Simulation summary

Au₃Sb [Pm3̄m, cubic] by r2SCAN => density of states at the Fermi energy including spin-orbit interaction 0.33 per eV per atom
Ba2InSn2 [C2/m] by r2SCAN => density of states at the Fermi energy including spin-orbit interaction 0.16 per eV per atom
BiPt₅Co [P4/mmm, tetragonal] by r2SCAN => density of states at the Fermi energy including spin-orbit interaction 0.61 per eV per atom
ZnIr₂CaSi [P4/nmm, tetragonal] by r2SCAN => density of states at the Fermi energy including spin-orbit interaction 0.25 per eV per atom, E_coh (SOC) 4.96 eV per atom
RuTa₃N [Cmcm, orthorhombic] by r2SCAN => density of states at the Fermi energy including spin-orbit interaction 0.58 per eV per atom, E_coh (SOC) 7.41 eV per atom
Au₂I₆Br [P1̄, triclinic] by r2SCAN+rVV10 => density of states at the Fermi energy including spin-orbit interaction 0.44 per eV per atom
LaGaSn [Cc] by r2SCAN => density of states at the Fermi energy including spin-orbit interaction 0.06 per eV per atom
MoIrSi [Pnma] by r2SCAN => density of states at the Fermi energy including spin-orbit interaction 0.29 per eV per atom